Calculated properties

We ran LAK on LaY2Ga3N6 (lanthanum yttrium gallium nitride) (space group C2, no. 5) (remark: doubtful: it includes the strain energy of another functional's geometry) and found that its energy of mixing from LaGaN2 and YGaN2 in the P3121 structure is -3.345 meV/atom.